Formula & Case & Method & Remark & Result \\
\hline
Ta(NH)Br$_4$_ad on N-term. ε-TaN(10-11) & - & rev-vdW-DF2 & - & net atoms-in-molecules (AIM) charge of the adsorbate -1.24 e; adsorption-induced work function change at a coverage of one adsorbate per 1.12 nm² 0.72 eV; wavenumber of the stiffest harmonic adsorbate mode 3309 cm-1 \\
HfCl4 adsorbed on bare Ni(100) & coverage 1.04 per nm², intact & r2SCAN+rVV10 & - & net QTAIM charge of the adsorbate -0.42 e; ΔWF on adsorption -0.17 eV; magnitude of the net Hirshfeld spin moment on the adsorbate 0.03 μ_B \\
CNH$_2$/Mo$_3$Si(110) (Si-terminated) & - & rev-vdW-DF2 & - & net atoms-in-molecules (AIM) charge of the adsorbate -1.10 e; adsorption-induced work function change at a coverage of one adsorbate per 1.35 nm² -0.49 eV; wavenumber of the stiffest harmonic adsorbate mode 3416 cm-1 \\
Cr(CO)6 adsorbed on bare Ir(111) & coverage 0.98 per nm², intact & r2SCAN+rVV10 & at best metastable, as a reacted form is lower in r2SCAN+rVV10 & net QTAIM charge of the adsorbate -0.05 e; ΔWF on adsorption -0.33 eV \\